Calculated properties

transition-state theory on optB88-vdW//r2SCAN+rVV10 predicts that the reaction [C2H5O]* + MoCl5 → Cl* + [C2H5O]MoCl4* at a full inhibitor layer of ethanol (bound by EtOH → C2H5O* + H*; 5.1 per nm²), less one molecule per cell, on clean TiSi2(001) with the C54 structure (1.57 nm² cell, gas at 10 Pa) (remark: not checked against measurements; from a constrained structure, not a true saddle; the slab has a lower form; with estimated vibrations) has a log10 of the rate constant of the reaction from the adsorbed state in s⁻¹ (400 °C) of 4.1. optB88-vdW//r2SCAN+rVV10 gives MoO2Cl2 adsorbed on a full inhibitor layer of butanoic acid (bound by nPrCOOH → C4H7O2* + ½ H2; 5.6 per nm²) on TiN(100) (clean surface) (1.78 nm² cell) (remark: not checked against measurements; the adsorbed precursor is ionized, so this holds only at about one per cell) a molecular adsorption energy (negative if bound) of -0.82 eV. r2SCAN+rVV10 gives tetrakis(dimethylamido)hafnium adsorbed on a full inhibitor layer of 1-octanethiol (bound by OctSH → C8H17S* + ½ H2; 5.7 per nm²), less one molecule per cell, on bare (0001) face of ruthenium (1.57 nm² cell) (remark: the reference layer relaxed to a lower form) a shortest distance from the molecule's Hf to an inhibitor's H of 3.10 Å, a height of the precursor's Hf above the undisturbed layer's top heavy atom of 3.4 Å and a net Bader charge of the adsorbed molecule of 0.02 e. r2SCAN+rVV10 gives the reaction Mo(PhEt)(PhEt·H)* + H2 → MoH(PhEt)* + PhEt·H2 on β-Si3N4(0001) with 6.0 OH and 6.0 NH per nm², carrying the product of O-H* + Mo(PhEt)2 → O-Mo(PhEt)(PhEt·H)* (1.50 nm² cell) (remark: the reference surface relaxed to a lower form; the slab has a lower form; the surface rearranged as it relaxed) a H-C distance at the transition state (a bond that the reaction forms) of 1.53 Å, a Mo-H distance at the transition state (a bond that the reaction forms) of 1.68 Å, a H-H distance at the transition state (a bond that the reaction breaks) of 1.93 Å, a Mo-C distance at the transition state (a bond that the reaction breaks) of 2.26 Å, a lower bound on the transition state's imaginary frequency of 626 cm-1 and a zero-point correction to the transition-state energy (relative to the separated reactants) of 0.07 eV. transition-state theory on optB88-vdW//r2SCAN+rVV10 predicts that bis(hexafluoroacetylacetonato)copper adsorbed on a full inhibitor layer of (dimethylamino)trimethylsilane (bound by SiMe3(NMe2) + H* → SiC3H9* + C2H7N; 2.8 per nm²), less one molecule per cell, on amorphous SiO2 film surface with an areal OH density of 4.1/nm² (1.45 nm² cell, gas at 10 Pa) (remark: not checked against measurements; one patch of a glass that a learned potential made; the slab has a lower form; with estimated vibrations) has a log10 of the equilibrium fractional coverage by the intact molecule, ignoring reactions (250 °C) of -3.0. transition-state theory on optB88-vdW//r2SCAN+rVV10 gives the reaction [C3H7O]* + Hf(NMe2)4 → NMe2* + [C3H7O]Hf(NMe2)3 (Hf(NMe2)4 = tetrakis(dimethylamido)hafnium) at a full inhibitor layer of isopropanol (bound by iPrOH + OH* → C3H7O* + H2O; 5.0 per nm²), less one molecule per cell, on amorphous HfO2 film surface with an areal OH density of 6.7/nm² (1.19 nm² cell, gas at 10 Pa) (remark: not checked against measurements; an unconfirmed saddle; one patch of a glass that a learned potential made; with estimated vibrations) a log10 of the net rate per site in s⁻¹, ignoring competing reactions (150 °C) of -33.9, a log10 of the net rate per site in s⁻¹, ignoring competing reactions (250 °C) of -28.9 and a log10 of the net rate per site in s⁻¹, ignoring competing reactions (350 °C) of -25.5. transition-state theory on optB88-vdW//r2SCAN+rVV10 gives MoCl5 adsorbed on a full inhibitor layer of butanethiol (bound by BuSH → C4H9S* + ½ H2; 6.1 per nm²), less one molecule per cell, on bare W(110) (1.48 nm² cell) (remark: not checked against measurements; it binds more strongly between the inhibitors; the adsorbed precursor is ionized, so this holds only at about one per cell; the reference layer relaxed to a lower form; with estimated vibrations) a Arrhenius activation energy of molecular desorption (400 °C) of 1.91 eV, a log10 of the rate constant of molecular desorption in s⁻¹ (250 °C) of -1.6, a log10 of the rate constant of molecular desorption in s⁻¹ (400 °C) of 2.6 and a log10 of the rate constant of molecular desorption in s⁻¹ (550 °C) of 5.1. transition-state theory on optB88-vdW//r2SCAN+rVV10 predicts that the reaction Ru(EtCp)2 → C14H17Ru* + H* (by C-H scission; Ru(EtCp)2 = bis(ethylcyclopentadienyl)ruthenium) at a full inhibitor layer of thiophene (bound by thiophene → C4H3S* + ½ H2; 4.7 per nm²) on bare (111) face of copper (1.48 nm² cell, gas at 10 Pa) (remark: not checked against measurements; a higher saddle may lie on the way; an unconfirmed saddle; assumes that the H is carried off; the inhibitors move aside, over an unknown barrier; with estimated vibrations) has a log10 of the net rate per site in s⁻¹, ignoring competing reactions (150 °C) of -23.5, a log10 of the net rate per site in s⁻¹, ignoring competing reactions (250 °C) of -19.1 and a log10 of the net rate per site in s⁻¹, ignoring competing reactions (350 °C) of -16.1. transition-state theory on r2SCAN+rVV10 gives the reaction C5H4N* + H2O → pyridine + OH* at a full inhibitor layer of pyridine (bound by pyridine → C5H4N* + ½ H2; 4.2 per nm²) on bare (111) face of platinum (1.67 nm² cell, gas at 10 Pa) (remark: this method missed its lab check on layers' densities and losses; the loss may only thin the layer) a log10 of the net rate per site in s⁻¹, ignoring competing reactions (150 °C) of -14.1, a log10 of the net rate per site in s⁻¹, ignoring competing reactions (250 °C) of -11.2, a log10 of the net rate per site in s⁻¹, ignoring competing reactions (350 °C) of -9.3 and a log10 of the net rate per site in s⁻¹, ignoring competing reactions (450 °C) of -7.8. r2SCAN+rVV10 predicts that MoCl5 adsorbed on a full inhibitor layer of 3-hexyne (bound by hexyne → C6H9* + ½ H2; 3.2 per nm²) on distorted cubic TaN(100), bare (1.54 nm² cell) (remark: the adsorbed precursor is ionized, so this holds only at about one per cell; the ideal slab's distortion is peculiar to this cell) has a shortest distance from the molecule's Cl to an inhibitor's H of 2.60 Å, a height of the precursor's Mo above the undisturbed layer's top heavy atom of 1.7 Å and a net Bader charge of the adsorbed molecule of -0.79 e. r2SCAN+rVV10 gives MoCl5 adsorbed on a full inhibitor layer of butanethiol (bound by BuSH → C4H9S* + ½ H2; 6.5 per nm²), less one molecule per cell, on NiAl(110) (clean surface) (0.92 nm² cell) (remark: not checked against measurements; the adsorbed precursor is ionized, so this holds only at about one per cell; the reference layer relaxed to a lower form) a molecular adsorption energy (negative if bound) of -1.68 eV. rev-vdW-DF2//r2SCAN+rVV10 predicts that the reaction HfCp(NMe2)3 → Hf(NMe2)3* + C5H5* (HfCp(NMe2)3 = (cyclopentadienyl)tris(dimethylamido)hafnium) on Mo(110), with half a layer of O in threefold hollows (2×1) (1.12 nm² cell) (remark: not checked against measurements) has a reaction energy (from the separated reactants to the adsorbed products, with the surface annealed) of -1.93 eV. r2SCAN+rVV10 gives bis(ethylcyclopentadienyl)ruthenium adsorbed on a full inhibitor layer of butylphosphonic acid (bound by BuPO3H2 → PC4H10O3* + ½ H2; 5.4 per nm²), less one molecule per cell, on bare Co(0001) (1.47 nm² cell) a shortest distance from the molecule's H to an inhibitor's H of 2.21 Å, a height of the precursor's Ru above the undisturbed layer's top heavy atom of 2.6 Å and a net Bader charge of the adsorbed molecule of 0.01 e. transition-state theory on optB88-vdW//r2SCAN+rVV10 gives the reaction Ge-H* + MoO2Cl2 → Ge-MoO2Cl* + HCl on H-terminated Si0.5Ge0.5(100)-(2×1) (one H per dimer atom) (1.22 nm² cell, gas at 10 Pa) (remark: r2SCAN+rVV10 missed its lab check on sticking probabilities; one random arrangement of the alloy; with estimated vibrations) a log10 of the rate constant of the reaction from the adsorbed state in s⁻¹ (250 °C) of 2.6. transition-state theory on r2SCAN+rVV10 predicts that the reaction MoF5* + H2 → MoHF4* + HF on amorphous MoO3 with 4.1 OH per nm² (a model of molybdenum's native oxide), carrying the product of O-H* + MoF6 → O-MoF5* + HF (1.46 nm² cell, gas at 10 Pa) (remark: not checked against measurements; from a constrained structure, not a true saddle; one patch of a glass that a learned potential made; the precursor's own reaction is doubtful; with estimated vibrations) has a log10 of the net rate per site in s⁻¹, ignoring competing reactions (150 °C) of -13.2, a log10 of the net rate per site in s⁻¹, ignoring competing reactions (250 °C) of -10.0, a log10 of the net rate per site in s⁻¹, ignoring competing reactions (350 °C) of -7.7 and a log10 of the net rate per site in s⁻¹, ignoring competing reactions (450 °C) of -6.1. rev-vdW-DF2//r2SCAN+rVV10 gives the reaction MoH(MeCp)(CO)(NO)* + H2 → MoH2(CO)(NO)* + MeCpH on Si(100)-(2×1), with one H on each dimer atom, carrying the product of Mo(MeCp)(CO)2(NO) → Mo(MeCp)(CO)(NO)* + CO (1.18 nm² cell) (remark: not checked against measurements; other bonds change too) a reaction energy (from the separated reactants to the adsorbed products) of 1.31 eV and a desorption energy of the gaseous product of 1.80 eV. transition-state theory on optB88-vdW//r2SCAN+rVV10 gives the reaction O-H* + MoO2Cl2 → O-MoO2Cl* + HCl at a full inhibitor layer of aniline (bound by aniline + OH* → C6H6N* + H2O; 3.6 per nm²) on OH-terminated wz-CoO(0001), 5.7 bridge-bonded OH per nm², a model for cobalt's native oxide (1.40 nm² cell, gas at 10 Pa) (remark: not checked against measurements; this method nearly closes the oxide's gap; with estimated vibrations) a log10 of the net rate per site in s⁻¹, ignoring competing reactions (250 °C) of 4.2, a log10 of the net rate per site in s⁻¹, ignoring competing reactions (400 °C) of 4.2 and a log10 of the net rate per site in s⁻¹, ignoring competing reactions (550 °C) of 4.1. transition-state theory on optB88-vdW//r2SCAN+rVV10 gives the reaction C5H7O2* + H* → Hacac at a full inhibitor layer of acetylacetone (enol) (bound by Hacac + OH* → C5H7O2* + H2O; 2.5 per nm²) on disordered RuO2 layer on Ru(0001), with 3.8 OH per nm² (a model of ruthenium's native oxide) (1.57 nm² cell) (remark: r2SCAN+rVV10 missed its lab check on layers' densities and losses; its electronic state is in doubt; one patch of a glass that a learned potential made; other bonds change too) a Arrhenius activation energy of desorption of the gaseous product (250 °C) of 1.03 eV and a log10 of the rate constant of desorption of the gaseous product in s⁻¹ (250 °C) of 9.7.